formula  space group  case  method  remark  isotropic ⁶⁹Ga hyperfine coupling a [MHz]  axial ⁶⁹Ga hyperfine coupling b (A∥ = a + 2b) [MHz]
β-Ga2O3  C2/m  W on Ga's site, charge 0, spin 3/2, on the Ga site with 6 O at a mean 2.00 Å, about Cs symmetry, nucleus: Ga with 6 O at 1.92 to 2.08 Å, 3.1 Å from the atom with the most spin, mean of 2 alike  PBEsol on HSE06 geometries  the isotropic part lacks core polarization  111  0.92
wurtzite gallium(III) nitride  #186  germanium dopant on a gallium site neighboring a lithium dopant on a gallium site, charge 0, spin 1/2, about Cs symmetry, nucleus: Ga with 4 N at 1.93 to 1.96 Å, 1.94 Å from the atom with the most spin, mean of 2 alike  PBEsol on HSE06 geometries  the isotropic part lacks core polarization  -67.9  1.83